DFT results

Y₂ScInN₄ (space group No. 25) was studied in DFT-PBEsol, where its energy difference ΔE with respect to the Pmmm ordered configuration equals -18.02 meV per atom. Within DFT-PBEsol, PbCdSn₂TeSe₃ (space group No. 25) is found to have an energy difference ΔE with respect to the Pmmm ordered configuration of 2.809 meV per atom. Ta5Nb5Mn2 (space group Pmm2) (Pmm2 order with 52% unlike pairs) was studied in rSCAN (remark: doubtful: it includes the strain energy of another functional's geometry), where its energy difference ΔE with respect to the Pmmm ordered configuration equals 5.380 meV per atom. Within SG4, TaNi₃AlGa (space group No. 51) (remark: doubtful: it includes the strain energy of another functional's geometry) is found to have an energy difference ΔE with respect to the Pmmm ordered configuration of 0.895 meV per atom. Cs₄AuH₃ (space group No. 69) (Fmm2 ordering) was studied in DFT-HSE06, where its energy difference ΔE with respect to the Pmmm ordered configuration equals 1.606 meV per atom.